* Li2MgMnF6 (#146): r2SCAN+U shifted to the HSE06 gap n_∞ 1.42, ε_∞ 2.02, real part of the complex refractive index at 589 nm 1.43, optical anisotropy Δn in the long-wavelength limit 0.004, Δn at 589 nm 0.004, Abbe no. 100
* SrIn2UCl8 (#47): HSE06 computed E_g (direct) 1.52 eV